Computed values

symmetric Σ9 (221)[1-10] tilt boundary with Mo-for-Ni substitution in NiAl (CsCl prototype), areal solute density 1.35 atoms/nm² | PBEsol (remark: not checked against measurements; a lower structure may exist) | segregation energy from the same sort of site in bulk NiAl (negative if bound) (most stable site) -0.47 eV
amorphous SiO2 with 4.1 OH per nm², reaction O-H* + O-Si(OH)3* → (O)2Si(OH)2* + H2O (condensation; following O-H* + SiCl4 → O-SiCl3* + HCl and then O-SiCl3* + H2O → O-SiCl2(OH)* + HCl and then O-SiCl2(OH)* + H2O → O-SiCl(OH)2* + HCl and then O-SiCl(OH)2* + H2O → O-Si(OH)3* + HCl; the grafted Si is bonded to one O of the surface), 1.45 nm² cell | RPBE//r2SCAN+rVV10 (remark: not checked against measurements; one patch of a glass that a learned potential made) | reaction energy (to the separated products) 0.47 eV | reaction energy (to the separated products, at the best site found) 0.32 eV | reaction energy (to the adsorbed products, before desorption) 0.21 eV | desorption energy of the gaseous product 0.26 eV
O dangling bond (backed by one Ge) with added H near the interface of GeO2 on Ge(001), a-GeO2 side of interface 2, d = 5.0 Å | HSE06 (remark: one site in one model; a lower structure may be missing; not checked against measurements) | binding energy (positive if bound) relative to interstitial H 5.0 Å into the amorphous GeO2 (Fermi level at the VBM of Ge) 2.95 eV | binding energy (positive if bound) relative to interstitial H 5.0 Å into the amorphous GeO2 (Fermi level at mid-gap of Ge) 2.95 eV | binding energy (positive if bound) relative to interstitial H 5.0 Å into the amorphous GeO2 (Fermi level at the CBM of Ge) 2.57 eV
monoclinic Ga2O3, pair made of a Li substitutional on Ga and a N substitutional on O, charge +1, spin 1, on the Ga site with 4 O at a mean 1.84 Å and the O site with 3 Ga at a mean 1.91 Å, about C1 symmetry, nucleus: Ga with 5 O at 1.92 to 2.04 Å and 1 N at 2.20 Å, 2.2 Å from the atom with the most spin | r2SCAN on HSE06 geometries (remark: the sign means little, as η is near 1) | quadrupole coupling eQVzz/h of ⁶⁹Ga 16.2 MHz
Ru2Al3 (I4/mmm, #139), Co substitutional on Ru | RPBE on r2SCAN geometries (remark: not checked against measurements) | solution energy (against bulk Co and bulk Ru) 0.51 eV
monoclinic HfO2 (P21/c), Al on Hf's site next to Nb on Hf's site, charge -1, spin 1/2, about C1 symmetry, nucleus: Nb with 7 O at 2.02 to 2.25 Å, part of the defect and with the most spin | PBEsol on HSE06 geometries (remark: not checked against measurements) | quadrupole coupling eQVzz/h of ⁹³Nb 100 MHz
AlN, pair made of a Mg substitutional on Al and an Al vacancy, charge -1, spin 3/2, about Cs symmetry, nucleus: N with 3 Al at 1.86 to 1.89 Å, 3.49 Å from the atom with the most spin, mean of 2 alike | r2SCAN on HSE06 geometries | quadrupole coupling eQVzz/h of ¹⁴N 4.85 MHz | net spin on the atom (in its Voronoi cell) 0.730 electrons
the reaction AlH(CH3)2* → AlH(CH3)* + CH3* on Al/Sc-terminated Al3Sc(111) precovered with 10.3 Sc per nm², 1.16 nm² cell | r2SCAN+rVV10//rev-vdW-DF2 (remark: the same calculation in rev-vdW-DF2 missed its lab check on clean surfaces' barriers; the program warned about an electronic state; it may split as it lands; further bonds break past the saddle) | activation barrier from the adsorbed reactant 0.32 eV
an extra Mg atom in amorphous SiOCN with 11% H, charge 0, mean over cells' lowest sites | DD-PBE0 on r2SCAN geometries (remark: not checked against measurements; the glass is a bond-switching model; the glass settled further in some cells) | solution energy (against a free Mg atom) -1.58 eV
4H-SiC, pair made of a B substitutional on Si and a Be substitutional on Si, lowest-energy configuration for each charge state | HSE06 (remark: not checked against measurements) | transition level above the valence band top at a hydrostatic volume change of -1.5% (0/-1) 0.301 eV | transition level above the valence band top at a hydrostatic volume change of +1.5% (0/-1) 0.299 eV | transition level above the valence band top at -2% biaxial strain in the (001) plane (0/-1) 0.304 eV | transition level above the valence band top at +2% biaxial strain in the (001) plane (0/-1) 0.180 eV | transition level above the valence band top at -1% strain under uniaxial stress along [100] in the most favourable orientation (0/-1) 0.252 eV | transition level above the valence band top at +1% strain under uniaxial stress along [100] in the most favourable orientation (0/-1) 0.271 eV
amorphous indium gallium zinc oxide with an atomic ratio of In:Ga:Zn = 1:3:6, O atom (bonded to 2 Ga and 1 Zn; 3.05 Å from the defect) at an O vacancy (charge 0; the missing O was bonded to 1 Ga and 3 Zn; nearest metals Ga at 1.4 Å, Zn at 1.7 Å, Zn at 1.8 Å, Zn at 2.5 Å and Zn at 3.5 Å) | HSE06 on r2SCAN geometries (remark: such values missed their lab check; a learned potential made the glass) | quadrupole coupling C_Q of ¹⁷O 4.23 MHz
the reaction Si2H6* → 2 SiH3* on Si-terminated NbSi2(10-12) precovered with 5.2 I per nm², 1.53 nm² cell | rev-vdW-DF2 (remark: this method missed its lab check on clean surfaces' barriers; the layer rearranges into a higher form than its reference, and a lower one may exist; an adsorbed state may be short-lived; no saddle, and the path may rise further) | energy of the proposed path's top above the separately adsorbed products 2.56 eV
amorphous In-Ga-Zn oxide (In:Ga:Zn = 10:1:1), Zn atom (bonded to 4 O; 3.76 Å from the defect) at an O vacancy holding one H (charge -1; as H on metal; the missing O was bonded to 4 In; nearest metals In at 2.0 Å, In at 2.4 Å, Zn at 2.6 Å, In at 2.8 Å and In at 2.8 Å) | r2SCAN (remark: such values missed their lab check; a learned potential made the glass; it may ionize in a larger cell; metals trap two of the electrons, and in HSE06 such forms are almost never as stable as charge +1; includes a lasting rearrangement of the glass; the sign means little, as η is near 1) | quadrupole coupling C_Q of ⁶⁷Zn 6.0 MHz | field-gradient asymmetry η 0.98
gaseous SiH3(dmae), name: (2-dimethylaminoethoxy)silane | binary-encounter-Bethe (BEB) theory on G0W0 levels//ωB97X-D3(BJ) (remark: not checked against measurements) | electron-impact ionization rate coefficient (Maxwellian electrons, kT = 2 eV) 4.2e-16 m³/s | electron-impact ionization rate coefficient (Maxwellian electrons, kT = 3 eV) 3.5e-15 m³/s | electron-impact ionization rate coefficient (Maxwellian electrons, kT = 5 eV) 2.4e-14 m³/s | electron-impact ionization rate coefficient (Maxwellian electrons, kT = 10 eV) 1.3e-13 m³/s
gas-phase protolysis Pt(CH3)3Cp + CH3OH → Pt(CH3O)(CH3)3 + CpH | transition-state theory with Eckart tunneling on ωB97M-V//ωB97X-D3(BJ) (remark: this method missed its lab check on rates) | log10 of the rate constant in cm³ molecule⁻¹ s⁻¹ (100 °C, high-pressure limit) -29.6 | log10 of the rate constant in cm³ molecule⁻¹ s⁻¹ (200 °C, high-pressure limit) -26.0 | log10 of the rate constant in cm³ molecule⁻¹ s⁻¹ (300 °C, high-pressure limit) -24.0 | log10 of the rate constant in cm³ molecule⁻¹ s⁻¹ (400 °C, high-pressure limit) -22.6
(0001)-oriented α-Al2O3 with its surface hydroxylated to 15.3 bridging OH per nm², surface O atom (bonded to H and 2 Al, and to Al of the adsorbate; donating 2 H bonds to O; level with the adsorbate-free surface's top heavy atom; one of 2 alike) beside the adsorbed product of the step O-AlMeCl* + O3 → O-AlCl(OOOMe)* (earlier: AlMe2Cl monomer binds at O-H and loses Me as CH4), coverage = 0.73/nm2 | r2SCAN+rVV10 (remark: the product may have lower forms) | bond length O-H 0.99 Å | shortest bond length O-Al 1.91 Å | longest bond length O-Al 2.03 Å | bond length O-Al (to the adsorbate) 1.94 Å | shortest hydrogen-bond length from H to its acceptor (donated to O) 1.73 Å
a Ga vacancy near the interface of SiO2 on the polar faces of GaN, 5.9 Å into the GaN from interface 1, the Ga face, (0001), of GaN against SiO2, at a site bonded to 4 N | HISS (remark: one site in one model; shallow levels aren't counted; the defect moves or rebonds away from this site; a broken-symmetry spin state) | stable charge with the Fermi level at the VBM of GaN 4 e | stable charge with the Fermi level at the CBM of GaN -3 e
substitutional Hf on an Ga site near the amorphous Al2O3/amorphous InGa3Zn2O8 interface, 0.2 Å into the amorphous InGa3Zn2O8 from interface 1, at a site bonded to 4 O, Fermi level at the VBM of amorphous InGa3Zn2O8, against hcp Hf and α-Ga | r2SCAN (remark: one site in one model; not checked against measurements) | formation energy (charge +1) -6.25 eV
GaAs, pair made of a N substitutional on As and a Si substitutional on As, charge -1, Cs symmetry, local vibrational mode: the 3rd highest of 6 | r2SCAN | isotope shift of the harmonic wavenumber (¹⁵N in place of ¹⁴N at the defect's N) -13.3 cm-1
zircon-type ZrSiO4, B substitutional on O | r2SCAN with HSE06 band edges (remark: the carriers may be the host's own; a charge may not be stable) | lowest stable charge -3 e
amorphous indium gallium zinc oxide with an atomic ratio of In:Ga:Zn = 2:3:1, O atom (bonded to 1 In, 1 Ga and 2 Zn at 1.89 to 2.38 Å), pristine structure from quench run 5 | LAK on r2SCAN geometries (remark: such values missed their lab check; a learned potential made the glass) | quadrupole coupling C_Q of ¹⁷O 2.42 MHz
a (111) superlattice of rock-salt SrO and BaO, 3 and 1 cation planes in turn, stress-free, space group R-3m, pseudocubic axes a ≤ b ≤ c | PBEsol (remark: the same calculation in r2SCAN+rVV10 missed its lab check) | soft-mode frequency along a 171 cm-1 | soft-mode frequency along b 171 cm-1 | soft-mode frequency along c 171 cm-1 | soft-mode share of the ionic permittivity along a 0.58 | soft-mode share of the ionic permittivity along b 0.58 | soft-mode share of the ionic permittivity along c 0.58
bixbyite In2O3, pair made of an Al substitutional on In and a W substitutional on In, In site (6 × O, 2.13–2.23 Å), q = +3 | r2SCAN (remark: such values missed their lab check) | initial-state O 1s binding-energy shift from the perfect crystal (one atom 2.9 Å from the defect's centre, the higher in value of 2 sorts there) 1.93 eV | initial-state O 1s binding-energy shift from the perfect crystal (one atom 3.2 Å from the defect's centre) 0.67 eV | initial-state O 1s binding-energy shift from the perfect crystal (one atom 3.5 Å from the defect's centre) 1.84 eV | initial-state O 1s binding-energy shift from the perfect crystal (one atom 3.6 Å from the defect's centre) 0.72 eV
gas-phase silylation Pt(CH3)2(1,5-C8H12) + SiH2Cl2 → Pt(SiHCl2)(CH3)(1,5-C8H12) + CH4, cod: 1,5-cyclooctadiene | ωB97M-V//ωB97X-D3(BJ) (remark: not checked against measurements) | transition-state enthalpy at 298 K (relative to the separated reactants, singlet path, step 2 of 2) 32.6 kJ/mol
Al8SbAs7 (F-43m, #216), Ta substitutional on Al, ordered alloy, 16e Wyckoff site, 4-fold As coordination, average bond length 2.48 Å | HSE06 (remark: spin-orbit coupling matters here, and is left out; less sure for a partly filled d or f shell) | transition level above valence band (+1/0) 0.71 eV | transition level below conduction band (+1/0) 0.95 eV
(0001) surface of β-Si3N4 with OH and NH coverages of 6.0 and 6.0 nm⁻², surface O atom (bonded to Si, and to Zr of the adsorbate; accepting 2 H bonds from N; level with the adsorbate-free surface's top heavy atom) beside reacted Zr(NMe2)4 (turned into C8H25N4Zr (with H from the slab, on O)), coverage = 0.67/nm2 | r2SCAN ΔSCF on r2SCAN+rVV10 geometries (remark: its lab check passed, but had no case like this; the surface is metastable, as it has a lower form; other products may be lower) | core-level O 1s binding energy (from the vacuum level of the adsorbate-free surface, calibrated to one measured line) 535.88 eV
wurtzite ZnO(0001) with a bridging hydroxyl coverage of 5.6 OH/nm², reaction O-H* + SiH(NMe2)3 → O-SiH(NMe2)2* + HNMe2 (first ligand exchange), 1.08 nm² slab cell | RPBE//r2SCAN+rVV10 (remark: r2SCAN+rVV10 missed its lab check on barriers; a higher saddle may lie on the way; a more strongly bound state lies off this path; the polar slab has an unscreened field) | activation barrier (largest rise from a minimum to a saddle) 0.22 eV
Re (P63/mmc, #194), Cr diffusion via vacancies, substitutional on the Re site, paired with V_Re | PBEsol on r2SCAN geometries (remark: the same calculation in r2SCAN missed its lab check on differences between solutes) | activation energy of diffusion with equilibrium vacancies 4.92 eV | activation energy of diffusion at a fixed vacancy concentration 1.43 eV
BAs (F-43m, #216), oxygen interstitial at the B-core 90-degree Shockley partial, Burgers vector 1/6⟨112⟩, line along ⟨110⟩, glide plane (111), core structure: glide set, with the double-period reconstruction, one defect per 13.5 Å of line | dielectric-dependent r2SCAN hybrid on r2SCAN geometries (remark: the same calculation in r2SCAN missed its lab check in Si) | binding energy to the dislocation (positive if they attract, charge 0) 2.38 eV
sinoite (Si2N2O), Sc substitutional on Si, charge +1, spin 1, about C1 symmetry, nucleus: Si with 1 O at 1.61 Å and 3 N at 1.71 to 1.75 Å, 1.75 Å from the atom with the most spin | PBEsol on HSE06 geometries | net spin on the atom (in its Voronoi cell) -0.002 electrons
bare Ta(110), surface Ta atom (bonded to 10 Ta, and to N of the adsorbate; level with the adsorbate-free surface's top heavy atom; one of 2 alike) beside the adsorbed product of the step NH3 → NH2* + H* (NH3 dissociates at a bond to H), coverage 0.81 per nm² | r2SCAN on r2SCAN+rVV10 geometries (remark: the product may have lower forms) | Bader charge of Ta (ground state) 0.02 e | Bader charge of Ta (with the core hole, counting its charge) -0.65 e
reaction Ru(cymene)(tmm)* → Ru(cymene)* + tmm* on Ru(0001) precovered with 7.5 NH per nm², 1.59 nm² cell, cymene: p-cymene, tmm: trimethylenemethane | r2SCAN+rVV10//rev-vdW-DF2 (remark: the same calculation in rev-vdW-DF2 missed its lab check on clean surfaces' barriers; the layer has a lower arrangement that the search missed; the layer rearranges into a lower form than its reference; the clean surface's value is doubtful; only an estimate, as no saddle converged; it binds differently on the clean surface) | energy of the transition state less that on the clean surface, both relative to the gas 2.25 eV